Relaxed structures from a DFT study of Zn on Al's site next to interstitial H in AlN (P63mc)

They can include metastable forms, forms that only their symmetry keeps from distorting, and reference structures, such as a clean host or a free molecule. Many lattices were held, and may come from another functional. Learned potentials proposed many of the starting structures, and made any amorphous part.

A supercell with the defect (79 Al, 1 H, 80 N and 1 Zn atoms), relaxed in r2SCAN:
161
Lattice="-12.4285 0 0 6.2142 -5.3817 9.9579 -1.5536 13.4542 0" pbc="T T T"
Al -3.107 1.796 0.001
Al -1.55 4.483 -0.001
Al -12.432 7.181 0.001
Al -6.209 7.18 0.004
Al -3.108 7.172 0.002
Al -7.765 9.858 0.002
Al -4.659 9.869 0.003
Al -1.559 9.861 0.003
H -9.325 1.797 1.159
N -10.874 -0.893 1.9
N -7.769 -0.893 1.898
N -4.661 -0.896 1.9
N -1.554 -0.895 1.901
N -6.219 1.791 1.902
N -3.107 1.797 1.9
N 0.005 1.792 1.902
N -10.871 4.484 1.905
N -7.772 4.483 1.903
N -4.664 4.479 1.898
N -1.55 4.481 1.9
N -9.324 7.174 1.898
N -6.212 7.176 1.904
N -3.106 7.173 1.903
N -0.001 7.176 1.899
N -10.875 9.871 1.897
N -7.768 9.861 1.902
N -4.66 9.867 1.904
N -1.555 9.862 1.903
N -9.322 1.794 2.177
Al -4.657 0.901 2.485
Al -1.558 0.902 2.486
Al -6.218 3.586 2.493
Al -3.107 3.589 2.489
Al 0.003 3.586 2.494
Al -10.878 6.283 2.49
Al -7.768 6.282 2.485
Al -4.661 6.273 2.482
Al -1.55 6.276 2.485
Al -9.325 8.968 2.484
Al -6.212 8.97 2.491
Al -3.109 8.967 2.491
Al 0.002 8.969 2.484
Al -10.875 11.663 2.491
Al -7.768 11.656 2.479
Al -4.661 11.661 2.489
Al -1.554 11.657 2.48
Al -10.927 0.866 2.554
Al -7.716 0.866 2.552
Al -9.322 3.649 2.556
N -9.321 -1.792 4.392
N -6.22 -1.792 4.376
N -3.107 -1.793 4.393
N 0.005 -1.792 4.376
N -7.757 0.89 4.432
N -4.661 0.905 4.383
N -1.553 0.905 4.383
N 1.542 0.89 4.433
N -9.323 3.602 4.435
N -6.218 3.588 4.394
N -3.106 3.588 4.389
N 0.004 3.587 4.395
N -7.772 6.276 4.383
N -4.661 6.271 4.376
N -1.548 6.274 4.382
N 1.553 6.279 4.392
N -9.326 8.966 4.38
N -6.213 8.97 4.394
N -3.108 8.968 4.394
N 0.004 8.967 4.38
Al -7.767 -0.906 4.997
Al -4.67 -0.89 4.96
Al -1.544 -0.89 4.96
Al 1.553 -0.907 4.998
Al -9.322 1.794 5
Al -6.207 1.799 4.998
Al -3.107 1.795 4.979
Al -0.008 1.799 4.999
Al -7.762 4.491 4.999
Al -4.66 4.482 4.979
Al -1.552 4.483 4.98
Al 1.546 4.493 5.001
Al -9.322 7.176 4.979
Al -6.214 7.164 4.96
Al -3.106 7.162 4.959
Al -0.001 7.177 4.979
Al -7.777 9.87 4.959
Al -4.66 9.867 4.983
Al -1.545 9.87 4.959
Al 1.553 9.865 4.977
N -6.235 -3.579 6.848
N 0.021 -3.58 6.848
N -4.681 -0.881 6.849
N -1.534 -0.881 6.85
N -6.218 7.15 6.849
N -3.103 7.149 6.848
N -3.107 -3.588 6.903
N 3.107 -3.587 6.875
N -7.77 -0.9 6.89
N 1.556 -0.901 6.891
N -6.215 1.8 6.89
N -3.107 1.791 6.88
N 0.001 1.799 6.891
N 3.106 1.793 6.893
N -7.768 4.483 6.891
N -4.66 4.479 6.878
N -1.551 4.478 6.878
N 1.551 4.489 6.894
N -9.321 7.176 6.88
N -0.002 7.176 6.88
Al -3.107 -1.728 7.415
Al -6.269 8.936 7.415
Al -3.052 8.935 7.414
Al -6.214 -1.795 7.467
Al -0.001 -1.796 7.466
Al 3.107 -1.798 7.477
Al -7.767 0.896 7.475
Al -4.665 0.902 7.474
Al -1.55 0.903 7.476
Al 1.552 0.895 7.476
Al -6.214 3.591 7.478
Al -3.107 3.586 7.47
Al 0 3.59 7.48
Al 3.105 3.588 7.477
Al -7.771 6.274 7.476
Al -4.66 6.275 7.46
Al -1.551 6.269 7.471
Al 1.553 6.283 7.476
Al 0.005 8.971 7.47
Al 3.101 8.972 7.47
N -4.785 -4.558 9.293
N -1.429 -4.559 9.292
Zn -3.107 -3.588 9.333
N -3.108 -1.648 9.294
N 1.568 -4.482 9.369
N 4.647 -4.481 9.369
N -6.211 -1.795 9.367
N -0.004 -1.796 9.367
N 3.108 -1.792 9.373
N -4.671 0.912 9.371
N -1.543 0.913 9.374
N 1.554 0.894 9.375
N 4.66 0.897 9.374
N -6.216 3.592 9.375
N -3.107 3.588 9.369
N 0.006 3.588 9.376
N 3.104 3.583 9.375
N -7.777 6.263 9.374
N -4.661 6.28 9.362
N -1.545 6.26 9.37
N 1.555 6.28 9.373
Al -3.099 7.17 9.948
Al -6.219 -3.593 9.952
Al 0.004 -3.594 9.951
Al -4.659 -0.886 9.954
Al -1.556 -0.888 9.953
Al 1.55 -0.901 9.956
Al -3.109 1.793 9.955
Al -4.66 4.488 9.955
Al -6.221 7.172 9.95
Al -0.001 7.177 9.955
Al 3.107 7.179 9.956
